Task: estimate the LDA result for Al2SbAs (P-4m2) (P222 order) (remark: doubtful: it includes the strain energy of another functional's geometry).
Answer: energy relative to the P-4m2 order 0.002 meV/atom

Task: estimate the GGA-PBEsol result for a sheet of BiSbTe3 (+3% biaxial strain in its plane).
Answer: mean distance to the nearest neighbour 3.062 Å, height between the outermost atoms 7.192 Å, shortest distance from Te to its first shell of neighbours 3.012 Å and longest distance from Te to its first shell of neighbours 3.239 Å

Q: What does PET-MAD-S 1.6 (machine-learned potential) give for Ga2AlP3 (I-4m2) (biaxial ε∥ = -0.8%, (001) plane)?
A: The volume is 20.2 Å³ per atom.

Q: What does rev-vdW-DF2 give for Sc2Ge2Te5 (P-3m1) (ε_[0001] = -3.6%, uniaxial)?
A: The hole mass (harmonic mean over directions) is 0.317 m_e, the energy relative to the unstrained cell is 5.982 meV/atom and the uniaxial stress, positive in tension is -1.889 GPa.